DFT results

BLYP run on BaHgF₂Cl₂ [R3̄m, #166] finished: formation enthalpy = -1.93 eV atom⁻¹